First-principles data

## CuBi$_2$ReO$_6$ (space group C2/m, monoclinic)
r2SCAN meta-GGA results
volume per atom: 13 Å3/atom

## Hf$_2$MoVN$_2$ (space group Pm, monoclinic)
GGA-PBEsol results
volume per atom: 13 Å3/atom

## BaAgAl6 (space group P4/mmm)
HSE06 hybrid DFT results
electronic density of states near the Fermi level (within about 0.2 eV): 0.260 states/eV per atom

## In2Ga2STe3 (space group P3m1)
DFT-LDA results
min. optical phonon freq. at Γ (imag. as negative): 19.86 cm⁻¹

## Cs2MgICl3 (space group Immm)
GGA-PBEsol results
enthalpy of formation: -1.8 eV atom⁻¹

## Sc$_4$SnC$_2$Sb (space group P-6m2, hexagonal)
r²SCAN+SOC results
electronic density of states near the Fermi level (within about 0.2 eV): 0.344 states/eV per atom

## Po$_3$TeCl$_4$ (space group Cm, monoclinic)
rev-vdW-DF2 results
directional harmonic mean hole mass ⟨1/m$_h$*⟩⁻¹: 1.410 m₀

## InAl$_2$NAs$_2$ (space group Imm2, orthorhombic)
GGA-PBEsol results
min. optical phonon freq. at Γ (imag. as negative): 92.72 cm⁻¹